At the r²SCAN+rVV10 level, potassium thallium gallium iodide (K2Tl3GaI6) (C2/m) shows a principal component of the electric field gradient at the potassium site of 0.16 ×10²¹ V/m², a potassium electric field gradient (EFG) asymmetry parameter of 0.88, a magnitude of e²qQ/h at the K site of 0.234 MHz, a highest-frequency K NQR line of 0.131 MHz, a principal component of the electric field gradient at the gallium site of -0.69 ×10²¹ V/m² and a gallium electric field gradient (EFG) asymmetry parameter of 0.40.
According to DFT-r2SCAN, YSc2MgZn4 intermetallic (R-3m) has a reflectivity (450 nm) of 51 %, a reflectivity (550 nm) of 51 %, a reflectivity (633 nm) of 52 % and a reflectivity (650 nm) of 51 %.
According to DFT-HSE06, thallium zinc palladium fluoride (TlZnPdF6) (Imma) has a maximum absolute local magnetic moment on Pd (atomic-sphere integration) of 0.60 Bohr magnetons.
At the DFT-r2SCAN level, Tl2Se2O5 (P1) shows a calculated E_g of 3.53 eV.
At the DFT-r2SCAN level, yttrium trihydride (P63cm) shows a basal-plane hole effective mass of 0.39 mₑ and a m_h* (∥ c) of 0.32 mₑ.
At the DFT-r2SCAN level, Ta3Mo2Pd intermetallic (P4/mmm) shows an avg. Bader charge (Ta) of 0.78 e, an avg. Bader charge (Mo) of -0.57 e and an avg. Bader charge (Pd) of -1.19 e.
At the DFT-r2SCAN level, Ca6Au2In intermetallic (Immm) shows a ρλ along the worst axis of 51.0 ×10⁻¹⁶ Ω m² and a spin polarization of the current of 2 %.
According to DFT-r2SCAN, gadolinium lutetium oxide (Gd3Lu5O12) (P1) has a formation enthalpy of -3.80 eV per atom.
At the DFT-r2SCAN level, Ga4Sn intermetallic (I4/mmm) shows an imaginary dielectric function ε_2 (interband only) at 3 eV of 11 and an imaginary dielectric function ε_2 (interband only) at 5 eV of 2.2.
At the DFT-r2SCAN level, VRhIr intermetallic (Cmcm) shows an imaginary dielectric function ε_2 (interband only) at 3 eV of 32 and an imaginary dielectric function ε_2 (interband only) at 5 eV of 9.0.
According to r²SCAN+U, strontium titanium niobium oxide (Sr3Ti2NbO9) (P-3m1) has an electron occupation of the 3d subshell per titanium atom of 2.0, a Ti 3d-band center vs. E_F (occupied states) of -5.66 eV, an electron occupation of the 4d subshell per niobium atom of 2.7, a Nb 4d-band center vs. E_F (occupied states) of -6.65 eV, an electron occupation of the 2p subshell per oxygen atom of 5.1 and an O 2p-band center vs. E_F (occupied states) of -5.41 eV.
According to r²SCAN+rVV10, SrLaAgSe2S (Cmcm) has a principal component of the electric field gradient at the sulfur site of -5.29 ×10²¹ V/m², a sulfur electric field gradient (EFG) asymmetry parameter of 0.96, a magnitude of e²qQ/h at the S site of 8.88 MHz and a highest-frequency S NQR line of 5.07 MHz.
According to r²SCAN shifted to the HSE06 gap, lithium niobite (LiNbO2) has a calculated E_onset − E_g of 0.00 eV, an E_onset (direct absorption, α = 10/μm) of 2.64 eV, a 589 nm absorption coefficient due to k-conserving transitions of 0.00 per μm and an ideal solar cell efficiency for a 0.5 μm thick absorber with direct absorption only of 14.3 %.
According to DFT-r2SCAN, Ti8BiSb2 (C2/m) has a shear modulus G of 46.0 GPa, a Young's modulus of 120 GPa, a ν of 0.30, a D_calc of 6.68 g/cm³, a bulk modulus (K) of 100 GPa and an elastic anisotropy index Aᵁ of 1.9.
At the r²SCAN+rVV10 level, gallium tin bismuth telluride (GaSnBiTe) (R3m) shows an avg. Bader charge (Ga) of 0.50 e, an avg. Bader charge (Sn) of 0.12 e, an avg. Bader charge (Bi) of -0.09 e and an avg. Bader charge (Te) of -0.53 e.
At the DFT-r2SCAN level, RhCu3Al6 intermetallic (P3m1) shows a N(E_F) of 0.16 per eV per atom.